1. 2H-NbSe2, Ge_Se, 1 in every 16 substituted: HSE06+D3(BJ) (remark: doubtful: the cells may differ in a second way, such as a distortion that only some of them made, so their differences needn't come from the stated change) density of states within about 0.4 eV of the Fermi level 0.398 states/eV per atom